Computed values

[PBE] PbSnSeTe(11-20) (R3m), thickness t = 4.5 Å: VBM depth below vacuum = 4.68 eV
[PBEsol] CaAl2Si2 (P-3m1), gallium-on-silicon substitution, x_Ga = 16.7% (remark: doubtful): ⟨d⟩ from the doped site to its 4 NNs = 2.572 Å
[SevenNet-0 (machine-learned potential)] K2AgBi (Cmcm): B0 = 12 GPa
[HSE06@PBE] HfZrSe4 (P21/m), (010) surface, 5.9 Å film: VBM depth below vacuum = 5.44 eV
[r2SCAN+D3(BJ)] Hf2TiS6 (C2/m): directionally averaged hole effective mass (harmonic mean) = 0.704 m₀
[r²SCAN] Na2PtC2 (P-3m1), (11-20) surface, 6.8 Å film: EA = 3.54 eV
[PBE] PdZnAl4 (I222), under -1.2% of biaxial strain in the (100) plane: a = 4.961 Å, lattice parameter b = 6.162 Å, unit-cell edge length c = 6.296 Å
[r2SCAN+rVV10] BaCo2As2O8 (R-3): largest atomic spin magnetic moment = 2.680 Bohr magnetons; vs experiment: ordered moment 2.9 μB (single crystal, for Co, 4.2 K, helimagnetic, moments in (001) plane, neutron diffraction)
[LDA] Ga6AsP2Sb3(10-10) (P31m), thickness t = 12.5 Å: EA = 4.30 eV
[PBEsol] SiGe2 (P3m1), neutral vacancy on the germanium sublattice (site 2 of 8), 36-atom supercell: calculated highest occupied to lowest unoccupied eigenvalue gap = 0.000 eV
[LDA] 1T-vanadium(IV) sulfide, atomically thin sheet, 1-layer-thick film: formation enthalpy = -1.01 eV per atom
[PBEsol0] CuGaSiO4 (Cc), Mn substituting for Cu, 1 in 6 (remark: doubtful: the moment doesn't fit the electron count, so bands are partly filled on this k-mesh): calculated maximum bandgap in the neighbourhood of the Fermi energy = 1.351 eV, calculated highest occupied to lowest unoccupied eigenvalue gap = 0.000 eV, net spin magnetization integrated over the cell = 4.5 Bohr magnetons, largest atomic spin magnetic moment = 4.039 Bohr magnetons
[PBE] MgNiO2(11-20) (R-3m), thickness t = 8.9 Å: total magnetic moment per atom = 0.44 μB per atom
[r²SCAN] TiPtSi2 (Pmn21): DOS within ~0.2 eV of EF = 0.311 states/eV per atom
[r²SCAN] L12 MgAg3 (Pm-3m), (111) surface, 9.4 Å film (remark: doubtful): DOS within ~0.2 eV of EF = 0.343 states/eV per atom
[r²SCAN] ordered GeS0.5Te0.5 (Cm), neutral germanium on the tellurium site, 36-atom supercell under -2% (100) biaxial strain ({0001} of the parent hexagonal lattice): calculated maximum bandgap in the neighbourhood of the Fermi energy = 0.324 eV, calculated highest occupied to lowest unoccupied eigenvalue gap = 0.000 eV